First-principles data

Within r2SCAN meta-GGA, a Ba<sub>2</sub>Pd<sub>6</sub>CuP(10-10) slab (space group R-3m, #166) (7.8 Å film) is found to have an electronic density of states near the Fermi level (within about 0.2 eV) of 0.485 states/eV per atom.
A neutral Te antisite on the Se site (site 2 of 2) in Pb<sub>7</sub>S<sub>2</sub>Se<sub>3</sub>Te<sub>2</sub> (space group P-1, #2) (28-atom cell, from the pure elements) was studied in PET-OMAD-S (machine-learned potential), where its defect formation energy equals 0.44 eV.
Fe incorporated on the Cu sublattice in chalcopyrite CuBSe<sub>2</sub> (space group I-42d, #122) (1 in 8) was studied in OFR2 (remark: doubtful: it includes the strain energy of another functional's geometry), where its energy of substitution equals 0.79 eV.
YNb2Al4 (space group I4/mmm) was studied in OFR2 (remark: doubtful: the average over energy may be far from the value at the Fermi level itself, and can even change the other way), where its electronic density of states near the Fermi level (within about 0.4 eV) equals 0.593 states/eV per atom.
Ga<sub>4</sub>AlAs<sub>5</sub> (space group I-4, #82) was studied in DFT (PBEsol), where its a equals 8.995 Å, its lattice parameter c equals 5.689 Å, its density ρ equals 4.909 g/cc, its mean nearest-neighbor separation equals 2.462 Å and its minimum atomic pair distance r<sub>min</sub> equals 2.459 Å.
The (110) surface of Mg4Au5Al (space group P4/mmm) (9.2 Å film) was studied in DFT (PBEsol), where its electronic density of states near the Fermi level (within about 0.2 eV) equals 0.324 states/eV per atom.
An atomically thin sheet of BiSb<sub>3</sub>Se<sub>4</sub>Te<sub>2</sub> (space group Cm, #8) (3 layers) was studied in HSE03 (remark: doubtful), where its IP equals 5.57 eV.
Within optB88-vdW, rock-salt silver(I) fluoride (space group Fm-3m, #225) is found to have an electronic density of states near the Fermi level (within about 0.4 eV) of 0.694 states/eV per atom.